Simulation summary

aqueous HF2⁻ cleavage of the Sn-O bond in Sn(OH)3-OGa(OH)2(H2O), a cluster model of an oxide of In, Ga, Zn or Sn (e.g. IGZO, ITO) (3 further explicit waters, etchant at 1 mol/L, a path on which the metal first binds the new group) was studied in r2SCAN-D4/SMD//B3LYP-D4 (remark: this method missed its lab check; the metal has fewer neighbors than in many solids, so may react far more easily than its film; the metal may hold too few waters; ωB97M-V's barriers on metals are below measured ones; forms with a further bridge, which can be much lower, were left out), where its largest free energy barrier at 25 °C measured from the reactants or any preceding minimum equals 38.7 kJ mol⁻¹ and its decadic logarithm of the Eyring–Polanyi rate per bond in s⁻¹ at 25 °C with etchant at 1 mol dm⁻³ equals 6.0.

the aqueous cleavage of the Si-O bond of Si(SiH3)3-OH (a cluster model of silicon) by water (3 further explicit waters, in pure water, a second alternative to the lowest path found, associative path) was studied in ωB97M-V/SMD//B3LYP-D4 (remark: this method missed its lab check), where its largest free energy barrier at 25 °C measured from the reactants or any preceding minimum equals 103.9 kJ mol⁻¹.